Computed values

Formula & Case & Theory & Remark & log10 of the net rate per site in s⁻¹ at 150 °C, for this reaction in the absence of competing ones & log10 of the net rate per site in s⁻¹ at 250 °C, for this reaction in the absence of competing ones & log10 of the net rate per site in s⁻¹ at 350 °C, for this reaction in the absence of competing ones \\
\hline
aminated monoclinic HfO2(001), with 3.8 bridging NH2 and 3.8 bridging OH per nm² & reaction [C4H9S]* + HfCl4 → Cl* + [C4H9S]HfCl3 at a full inhibitor layer of butanethiol (bound by BuSH + NH2* → C4H9S* + NH3; 3.8 per nm²), less one molecule per cell,, 1.06 nm² cell, gas at 10 Pa & transition-state theory on ωB97M-V//r2SCAN+rVV10 & not checked against measurements; in the adsorbed product the ligand only bridges to the surface; no saddle was found; the product can fall back, so it assumes a further step that takes 1 s; the products lie above the transition state; the slab has a lower form; with estimated vibrations & -9.1 & -7.3 & -4.7 \\
a-Si$_{3}$N$_{4}$ with 4.3 NH$_{2}$/nm² and 4.3 NH/nm² & reaction N-H* + Hf(NMe2)4 → N-Hf(NMe2)3* + HNMe2 (Hf(NMe2)4 = tetrakis(dimethylamido)hafnium) at a full inhibitor layer of benzoic acid (bound by PhCOOH + NH2* → C7H5O2* + NH3; 4.3 per nm²), less one molecule per cell,, 10 Pa gas pressure, 1.16 nm² cell & transition-state theory on rev-vdW-DF2//r2SCAN+rVV10 & not checked against measurements; a higher saddle may lie on the way; its edge-sharing tetrahedra may be unusually reactive; one patch of a glass that a learned potential made; the slab has a lower form; with estimated vibrations & -47.2 & -39.5 & -34.2 \\